## dizirconium silicide (Zr2Si) (Pnma, orthorhombic), +2.4% (001) biaxial strain, out-of-plane dimension fixed
mBEEF results
average DOS within approximately ±0.4 eV of the Fermi level: 0.897 states/eV per atom

## LuAu2 (Cmmm, orthorhombic), at the lattice parameters of UAu2
PBEsol results
average DOS within approximately ±0.4 eV of the Fermi level: 0.614 states/eV per atom

## vanadium(IV) sulfide (VS2) (P6_3/mmc, hexagonal)
mBEEF results
remark: doubtful: a missing or small moment may come from starting with too little spin, or none
average DOS within approximately ±0.4 eV of the Fermi level: 0.661 states/eV per atom

## FeAlGe (Pnma, orthorhombic)
AM05 results
average DOS within approximately ±0.4 eV of the Fermi level: 0.323 states/eV per atom
spin polarisation near the Fermi level: 18.24 %
largest atomic spin magnetic moment: 1.120 μ_B

## C10H6Cl2AuI4N2 (P-1), -1% biaxial strain in the (001) plane
rVV10 results
average DOS within approximately ±0.4 eV of the Fermi level: 0.113 states/eV per atom

## V3MoC4 (P4/mmm, tetragonal)
N12 results
average DOS within approximately ±0.4 eV of the Fermi level: 0.606 states/eV per atom

## Co2Ni9As (P4/mmm, tetragonal), (001) biaxial strain, ε = -0.8%
v2-sregTM results
average DOS within approximately ±0.4 eV of the Fermi level: 1.053 states/eV per atom
spin polarisation near the Fermi level: -60.75 %
largest atomic spin magnetic moment: 1.868 μ_B

## BaLa5O8 (I-4, tetragonal)
HSE06 results
average DOS within approximately ±0.4 eV of the Fermi level: 0.267 states/eV per atom

## MgHg2Hf3Ti3Ag3 (Cmm2), +0.5% uniaxial strain along [010]
r2SCAN results
average DOS within approximately ±0.4 eV of the Fermi level: 0.562 states/eV per atom
strain-induced change in total energy: 0.065 meV atom⁻¹
uniaxial stress (tension positive): 0.338 GPa

## ordered La4BiTe2Se0.5S0.5 (C2/m, monoclinic)
optB88-vdW results
average DOS within approximately ±0.4 eV of the Fermi level: 0.480 states/eV per atom

## SrCa2Cu9 (R-3m, rhombohedral)
r2SCAN results
remark: doubtful: the average over energy may be far from the value at the Fermi level itself, and can even change the other way
average DOS within approximately ±0.4 eV of the Fermi level: 0.425 states/eV per atom

## La3Cr2N6 (I4/mmm, tetragonal), antiferromagnetic order between adjacent (110) planes
r2SCAN results
average DOS within approximately ±0.4 eV of the Fermi level: 0.526 states/eV per atom
largest atomic spin magnetic moment: 1.341 μ_B
total energy with respect to the ferromagnetically initialized calculation: 52.77 meV per Cr atom

## HfZr2SnTe8 (P2/m, monoclinic)
optB88-vdW results
average DOS within approximately ±0.4 eV of the Fermi level: 0.365 states/eV per atom

## Nb2VPt (P4_2/mmc, tetragonal), ferromagnetic order
optB86b-vdW results
average DOS within approximately ±0.4 eV of the Fermi level: 1.168 states/eV per atom
spin polarisation near the Fermi level: 3.77 %
largest atomic spin magnetic moment: 0.217 μ_B

## ZrMn2Al5 (I4/mmm, tetragonal)
r2SCAN results
average DOS within approximately ±0.4 eV of the Fermi level: 0.384 states/eV per atom
largest atomic spin magnetic moment: 2.971 μ_B

## Pt4Ni3 (R3, rhombohedral), antiferromagnetic order between adjacent (0001) planes
HSE06 results
average DOS within approximately ±0.4 eV of the Fermi level: 0.483 states/eV per atom
largest atomic spin magnetic moment: 1.411 μ_B
total energy relative to the FM-initialised calculation: 89.14 meV per Ni atom

## RuSn4 (P3_121, trigonal)
rev-vdW-DF2 results
average DOS within approximately ±0.4 eV of the Fermi level: 0.478 states/eV per atom

## Co3Ga2SnGe (C2/c, monoclinic), ferromagnetic order
HSE12s results
average DOS within approximately ±0.4 eV of the Fermi level: 0.183 states/eV per atom
spin polarisation near the Fermi level: 30.86 %
largest atomic spin magnetic moment: 1.770 μ_B

## ZrTiVN3 (P-3m1), P-3m1 order with 0% unlike pairs
optB86b-vdW results
average DOS within approximately ±0.4 eV of the Fermi level: 0.590 states/eV per atom

## Ni2Pd4Cu3In3 (P3m1, trigonal)
r2SCAN results
average DOS within approximately ±0.4 eV of the Fermi level: 0.520 states/eV per atom

## Hf4Pt2In5 (P2/m, monoclinic), (001) biaxial strain, ε = -2.25%
MS-B86bl results
average DOS within approximately ±0.4 eV of the Fermi level: 0.525 states/eV per atom

## ordered MgCo5As1.5P0.5 (C2, monoclinic)
r2SCAN results
remark: doubtful: it relaxed to a cell whose proportions differ from the given one's by over 8%
average DOS within approximately ±0.4 eV of the Fermi level: 0.687 states/eV per atom
spin polarisation near the Fermi level: -44.91 %
largest atomic spin magnetic moment: 2.141 μ_B

## Pd4In3 (R-3, rhombohedral), uniaxial strain ε = +0.75% along [1-100]
PBEsol results
average DOS within approximately ±0.4 eV of the Fermi level: 0.368 states/eV per atom
strain-induced change in total energy: 0.241 meV atom⁻¹
uniaxial stress (tension positive): 0.557 GPa

## Ta5WCo6 (Immm, orthorhombic), at the lattice parameters of Ta5WMo6
r2SCAN+rVV10 results
average DOS within approximately ±0.4 eV of the Fermi level: 0.503 states/eV per atom
spin polarisation near the Fermi level: 43.42 %
largest atomic spin magnetic moment: 1.841 μ_B

## TiRhP (Pnma, orthorhombic), at the lattice parameters of ZrRhP
LDA results
average DOS within approximately ±0.4 eV of the Fermi level: 0.513 states/eV per atom

## TiSn3S7Te (P3m1, trigonal), uniaxial strain ε = +2.4% along [11-20]
HSE06 results
remark: doubtful: the average over energy may be far from the value at the Fermi level itself, and can even change the other way
average DOS within approximately ±0.4 eV of the Fermi level: 0.169 states/eV per atom

## G-phase MnAl12, pressurized to 20 GPa
HSE06 results
average DOS within approximately ±0.4 eV of the Fermi level: 0.156 states/eV per atom

## Ag12Sn2BiPb (I4/mmm, tetragonal)
PBEsol results
average DOS within approximately ±0.4 eV of the Fermi level: 0.292 states/eV per atom

## Li5MnPt6 (Immm, orthorhombic), non-spin-polarized
PBEsol results
average DOS within approximately ±0.4 eV of the Fermi level: 0.743 states/eV per atom
E − EFM (FM-initialized reference): 911.5 meV per Mn atom

## C10H8Cl2AgI2N2 (P-1, triclinic), -3.6% (001) biaxial strain, out-of-plane dimension fixed
v2-sregTM results
average DOS within approximately ±0.4 eV of the Fermi level: 0.109 states/eV per atom

## ordered Hf0.25Zr0.75Se1.5Te0.5 (P3m1, trigonal), pressurized to 4.5 GPa
HSE06 results
average DOS within approximately ±0.4 eV of the Fermi level: 0.141 states/eV per atom

## ordered Ba0.5Ca0.5IrO4 (C2, monoclinic)
PBEsol results
average DOS within approximately ±0.4 eV of the Fermi level: 0.597 states/eV per atom
spin polarisation near the Fermi level: 39.15 %
largest atomic spin magnetic moment: 0.480 μ_B